When GaN4Y3 (#215) is calculated with AM05, the harmonic mean of the directional hole effective masses is 1.425 mₑ.
We ran vdW-DF-cx on GaInS2 (#187) and found that its harmonic mean of the directional hole effective masses is 0.319 mₑ, its G_Hill is 19.97 GPa, its VRH Young's modulus is 50.42 GPa, its c11 is 88.28 GPa and its c12 is 28.19 GPa.
When Cd3Pb2S4Se (#44) (ε_biax = +0.75% in the (001) plane) is calculated with DFT (PBEsol), the harmonic mean of the directional hole effective masses is 0.929 mₑ, the ΔE vs. the undeformed cell is 0.222 meV/atom and the average in-plane stress (tensile positive) is 0.217 GPa.
We ran DFT-LDA on a sheet of HgBr2 (remark: doubtful) and found that its harmonic mean of the directional hole effective masses is 0.901 mₑ.